Calculated properties

beta-SiC, point defect Sn_Si, charge state 0, 1×10²⁰ defects per cm³; PBEsol (partly with r2SCAN force constants) + T-matrix and Boltzmann transport (remark: the same calculation in r2SCAN missed its lab check; may not be converged in the phonon mesh; from a small supercell, whose images affect the defect strongly); kL (T = 200 K): 257 W/mK; kL (T = 400 K): 155 W/mK; kL (T = 600 K): 111 W/mK